## TiC in Fm-3m, (211) cleavage, cleavage through an atomic plane whose atoms are split between the two surfaces, C-terminated on one side and Ti-terminated on the other
PBEsol on rescaled r2SCAN geometries results
remark: not checked against measurements; this cut was chosen for its relaxed work, and a flat one may break fewer bonds
rigid work of separation (both faces together, unrelaxed): 10.50 J/m²
peak traction (in rigid separation, estimated at r2SCAN's peak opening): 64.0 GPa

## C in P6_3/mmc, (11-20) cleavage, graphitic phase, cleaved between atomic planes spaced 1.23 Å apart
optB88-vdW on rescaled r2SCAN+rVV10 geometries results
remark: not checked against measurements
rigid work of separation (both faces together, unrelaxed): 12.08 J/m²
peak traction (in rigid separation, estimated at r2SCAN+rVV10's peak opening): 109.1 GPa

## AlN in P6_3mc, (11-22) cleavage, wurtzite structure, corrugated cleavage surface, 0.31 Å interlock between the halves, Al and N terminations
PBEsol on rescaled r2SCAN geometries results
remark: not checked against measurements; may depend on the slab's thickness; this cut was chosen for its relaxed work, and a flat one may break fewer bonds
rigid work of separation (both faces together, unrelaxed): 8.58 J/m²

## TiGe2 in Fddd, (001) cleavage, C54-type structure, setting with b < a < c, cleavage between layers 2.19 Å apart, mixed Ti/Ge termination on both faces
r2SCAN+rVV10 on r2SCAN geometries results
remark: not checked against measurements
rigid work of separation (both faces together, unrelaxed): 3.94 J/m²
peak traction (in rigid separation, estimated at r2SCAN's peak opening): 28.9 GPa